Calculated properties

CuZnO<sub>2</sub> (R3m) by MACE-MPA-0 (machine-learned potential) (remark: without LO-TO splitting) -> top zone-centre optical mode 444 cm^-1
K2GeF6 (P-3m1) by DFT-PBEsol -> calculated minimum direct energy gap 6.104 eV
TiWMoAl (F-43m) by DFT-PBE -> lattice constant a 6.314 angstrom, calculated density 9.356 g/cc, average distance from each atom to its closest neighbor 2.734 angstrom
cubic perovskite PbVO<sub>3</sub>, at a pressure of 12 GPa by DFT-PBE (remark: doubtful) -> largest local magnetic moment (spin contribution) 0.323 Bohr magnetons